crystal	symmetry	functional	result
CeEuTe4	P4mm, tetragonal	r²SCAN+rVV10	first-neighbor distance r(Te–Te) 3.15 Å; nearest-neighbour Ce–Te distance 3.25 Å; nearest-neighbour Eu–Te distance 3.25 Å
Ca3AgGa3Sn2	P-62m, hexagonal	DFT (r2SCAN)	nearest-neighbour Ag–Ga distance 2.83 Å; nearest-neighbour Ga–Sn distance 2.89 Å; nearest-neighbour Ca–Ag distance 3.02 Å
BiAlS2	C2/c, monoclinic	DFT (r2SCAN)	nearest-neighbour Al–S distance 2.40 Å; nearest-neighbour Bi–S distance 2.80 Å
UFe5Sn	Pnma	DFT (r2SCAN)	first-neighbor distance r(Fe–Fe) 2.47 Å; nearest-neighbour Fe–Sn distance 2.72 Å; nearest-neighbour U–Fe distance 2.88 Å
Sr2Pt3AuSi4	P-4m2	DFT (r2SCAN)	nearest-neighbour Pt–Si distance 2.46 Å; nearest-neighbour Au–Si distance 2.54 Å; nearest-neighbour Sr–Si distance 3.26 Å
Cs2HgBr	Cmcm	r²SCAN+rVV10	first-neighbor distance r(Hg–Hg) 3.00 Å; nearest-neighbour Cs–Br distance 3.56 Å
Ag2HgICl3	Cm	r²SCAN+rVV10	nearest-neighbour Hg–Cl distance 2.44 Å; nearest-neighbour Ag–Cl distance 2.58 Å; nearest-neighbour Hg–I distance 2.69 Å
Sb6O13	P2_1/m, monoclinic	DFT (r2SCAN)	nearest-neighbour Sb–O distance 1.90 Å
ScHf4Zn5	P4/mmm, tetragonal	DFT (r2SCAN)	nearest-neighbour Hf–Zn distance 2.84 Å; nearest-neighbour Sc–Zn distance 2.86 Å
NaCaCrCl6	P-31c	r²SCAN+U+rVV10	nearest-neighbour Cr–Cl distance 2.37 Å; nearest-neighbour Ca–Cl distance 2.71 Å; nearest-neighbour Na–Cl distance 2.80 Å
RbTlAgCl3	P2_1/m, monoclinic	r²SCAN+rVV10	nearest-neighbour Ag–Cl distance 2.54 Å; nearest-neighbour Tl–Cl distance 3.04 Å; nearest-neighbour Rb–Cl distance 3.19 Å
CaIrBN	P4/nmm, tetragonal	DFT (r2SCAN)	nearest-neighbour B–N distance 1.39 Å; nearest-neighbour Ir–B distance 2.26 Å; nearest-neighbour Ca–N distance 2.38 Å